First-principles data

HgZnSSe (P3m1) was studied in evGW@r²SCAN, where its computed band gap equals 1.35 eV.